{"compound": "gas-phase reaction H2O + Si(OCH3)(OSiH3)3 → CH3OH + Si(OH)(OSiH3)3", "system": "second reactant: a molecular model of a methoxy group; surface modeled: silica", "method": "transition-state theory with Eckart tunneling on PBE0-D3(BJ)//ωB97X-D3(BJ)", "remark": "not checked against measurements", "log₁₀ of the second-order rate constant (cm³ molecule⁻¹ s⁻¹) in the infinite-pressure limit at 100 °C": -27.0, "log₁₀ of the second-order rate constant (cm³ molecule⁻¹ s⁻¹) in the infinite-pressure limit at 200 °C": -24.5, "log₁₀ of the second-order rate constant (cm³ molecule⁻¹ s⁻¹) in the infinite-pressure limit at 300 °C": -22.8, "log₁₀ of the second-order rate constant (cm³ molecule⁻¹ s⁻¹) in the infinite-pressure limit at 400 °C": -21.5}
{"compound": "the gas-phase ligand exchange TiBr4 + Si2H6 → TiHBr3 + SiH3SiH2Br", "method": "transition-state theory with Eckart tunneling on PW6B95-D3(BJ)//ωB97X-D3(BJ)", "remark": "not checked against measurements", "log₁₀ of the second-order rate constant (cm³ molecule⁻¹ s⁻¹) in the infinite-pressure limit at 100 °C": -28.7, "log₁₀ of the second-order rate constant (cm³ molecule⁻¹ s⁻¹) in the infinite-pressure limit at 200 °C": -25.5, "log₁₀ of the second-order rate constant (cm³ molecule⁻¹ s⁻¹) in the infinite-pressure limit at 300 °C": -23.4, "log₁₀ of the second-order rate constant (cm³ molecule⁻¹ s⁻¹) in the infinite-pressure limit at 400 °C": -21.9}
{"compound": "gas-phase reaction Si(CH3)3(OCH3) + Si(OH)(CH3)(OSiH3)2 → Si(CH3)(OSiH3)2(OSi(CH3)3) + CH3OH", "system": "second reactant: a molecular model of a silanol beside a methyl; surface modeled: a low-k organosilicate", "method": "transition-state theory with Eckart tunneling on r2SCAN-D4//ωB97X-D3(BJ)", "remark": "not checked against measurements", "log₁₀ of the second-order rate constant (cm³ molecule⁻¹ s⁻¹) in the infinite-pressure limit at 100 °C": -30.4, "log₁₀ of the second-order rate constant (cm³ molecule⁻¹ s⁻¹) in the infinite-pressure limit at 200 °C": -27.7, "log₁₀ of the second-order rate constant (cm³ molecule⁻¹ s⁻¹) in the infinite-pressure limit at 300 °C": -25.9, "log₁₀ of the second-order rate constant (cm³ molecule⁻¹ s⁻¹) in the infinite-pressure limit at 400 °C": -24.6}
{"compound": "gas-phase reaction MoOCl4 + HOSiH2OSiH2OH → MoO(OSiH2OSiH2OH)Cl3 + HCl", "system": "path: proton relay through the neighboring OH; second reactant: a molecular model of a pair of neighbouring silanols; surface modeled: silica", "method": "transition-state theory with Eckart tunneling on ωB97M-V//ωB97X-D3(BJ)", "remark": "not checked against measurements; the direct proton transfer may be lower", "log₁₀ of the second-order rate constant (cm³ molecule⁻¹ s⁻¹) in the infinite-pressure limit at 100 °C": -17.5, "log₁₀ of the second-order rate constant (cm³ molecule⁻¹ s⁻¹) in the infinite-pressure limit at 200 °C": -17.4, "log₁₀ of the second-order rate constant (cm³ molecule⁻¹ s⁻¹) in the infinite-pressure limit at 300 °C": -17.3, "log₁₀ of the second-order rate constant (cm³ molecule⁻¹ s⁻¹) in the infinite-pressure limit at 400 °C": -17.2}
{"compound": "gas-phase reaction Hf(CH3O)(MeCp)2(CH3) + cyclo[NHSiH2NHSiH2] → Hf(NHSiH2NHSiH2OCH3)(MeCp)2(CH3)", "system": "second reactant: a molecular model of a silazane ring of two Si; surface modeled: silicon nitride", "method": "transition-state theory with Eckart tunneling on ωB97M-V//ωB97X-D3(BJ)", "remark": "not checked against measurements; a structure keeps a stray imaginary mode; overstated, as the saddle lies below the reactants", "log₁₀ of the second-order rate constant (cm³ molecule⁻¹ s⁻¹) in the infinite-pressure limit at 100 °C": -15.2, "log₁₀ of the second-order rate constant (cm³ molecule⁻¹ s⁻¹) in the infinite-pressure limit at 200 °C": -15.5, "log₁₀ of the second-order rate constant (cm³ molecule⁻¹ s⁻¹) in the infinite-pressure limit at 300 °C": -15.7, "log₁₀ of the second-order rate constant (cm³ molecule⁻¹ s⁻¹) in the infinite-pressure limit at 400 °C": -15.8}
{"compound": "the gas-phase protolysis BBr3 + N2H4 → BBr2NHNH2 + HBr", "method": "transition-state theory with Eckart tunneling on PBE0-D3(BJ)//ωB97X-D3(BJ)", "remark": "the same calculation in ωB97M-V missed its lab check on rates; overstated, as the saddle lies below the reactants", "log₁₀ of the second-order rate constant (cm³ molecule⁻¹ s⁻¹) in the infinite-pressure limit at 100 °C": -10.7, "log₁₀ of the second-order rate constant (cm³ molecule⁻¹ s⁻¹) in the infinite-pressure limit at 200 °C": -11.4, "log₁₀ of the second-order rate constant (cm³ molecule⁻¹ s⁻¹) in the infinite-pressure limit at 300 °C": -11.9, "log₁₀ of the second-order rate constant (cm³ molecule⁻¹ s⁻¹) in the infinite-pressure limit at 400 °C": -12.2}
{"compound": "the gas-phase abstraction TaF5 + CH3 → TaF4 + CH3F", "method": "transition-state theory with Eckart tunneling on PBE0-D3(BJ)//ωB97X-D3(BJ)", "remark": "not checked against measurements; strong spin-orbit coupling is left out", "log₁₀ of the second-order rate constant (cm³ molecule⁻¹ s⁻¹) in the infinite-pressure limit at 100 °C": -30.7, "log₁₀ of the second-order rate constant (cm³ molecule⁻¹ s⁻¹) in the infinite-pressure limit at 200 °C": -26.8, "log₁₀ of the second-order rate constant (cm³ molecule⁻¹ s⁻¹) in the infinite-pressure limit at 300 °C": -24.3, "log₁₀ of the second-order rate constant (cm³ molecule⁻¹ s⁻¹) in the infinite-pressure limit at 400 °C": -22.4}
{"compound": "gas-phase reaction HF + Si(OCH3)(OSiH3)3 → CH3OH + SiF(OSiH3)3", "system": "second reactant: a molecular model of a methoxy group; surface modeled: silica", "method": "transition-state theory with Eckart tunneling on r2SCAN-D4//ωB97X-D3(BJ)", "remark": "not checked against measurements", "log₁₀ of the second-order rate constant (cm³ molecule⁻¹ s⁻¹) in the infinite-pressure limit at 100 °C": -21.2, "log₁₀ of the second-order rate constant (cm³ molecule⁻¹ s⁻¹) in the infinite-pressure limit at 200 °C": -19.7, "log₁₀ of the second-order rate constant (cm³ molecule⁻¹ s⁻¹) in the infinite-pressure limit at 300 °C": -18.8, "log₁₀ of the second-order rate constant (cm³ molecule⁻¹ s⁻¹) in the infinite-pressure limit at 400 °C": -18.0}